DFT results

GFN1-xTB (tight binding) predicts that WMoSe6 in Pmma (remark: doubtful: it relaxed to a cell whose proportions differ from the given one's by over 8%) has an atomic volume of 31.6 Å^3/atom.
rev-vdW-DF2 gives TaMoSe4 in P2/m (at 0.5 gigapascals) an atomic volume of 20.8 Å^3/atom.
MACE-MPA-0 (machine-learned potential) predicts that Zr3Ti2O10 in I4/mmm has an atomic volume of 10.7 Å^3/atom.
DFT-PBE predicts that BaPbTi2O6 in P4mm has an atomic volume of 14.3 Å^3/atom.